DFT results

HSE run on Ga1 In3 La4 O12 (P-1) finished: energy relative to the composition-weighted average of LaInO3 and LaGaO3 in their Pnma forms = 16.09 meV per atom
r²SCAN run on Ga1 In1 La2 O6 (P21/c) finished: energy relative to the composition-weighted average of LaInO3 and LaGaO3 in their Pnma forms = 16.30 meV per atom